First-principles data

PBE0-D3(BJ)/SMD//B3LYP-D4 with no outer waters run on the aqueous conversion of [La(C3H3O4)(H2O)8]²⁺ (tricapped trigonal prismatic, singlet, ligand bound by 1 carboxyl O, protonated at carboxyl O) to [La(C3H3O4)(H2O)7]²⁺ (square antiprismatic, singlet, ligand bound by 1 carboxyl O, protonated at carboxyl O), balanced by liquid water; ligand, in any protonation state: malonate (remark: not checked against measurements) finished: standard Gibbs energy change at 25 °C = -6.4 kJ/mol
r²SCAN on HSE06 geometries run on wurtzite GaN (P63mc), interstitial Rh, charge +1, spin 1, about C3v symmetry, nucleus: N with 4 Ga at 1.94 to 2.05 Å and 1 Rh at 2.42 Å, 2.42 Å from the atom with the most spin, mean of 3 alike finished: quadrupole coupling eQVzz/h of ¹⁴N = -0.57 MHz, net spin on the atom (in its Voronoi cell) = 0.095 electrons